[HSE06] LiAsF6 (R-3): calculated least direct gap = 8.46 eV
[HSE06] LiOH·H2O (Pmn21): calculated least direct gap = 6.97 eV
[r²SCAN+rVV10] Ca3Cu2O4Br2 (I4/mmm): calculated least direct gap = 1.30 eV
[HSE06] Tl2PbHgSe4 (thallium lead mercury selenide) (I222): calculated least direct gap = 0.31 eV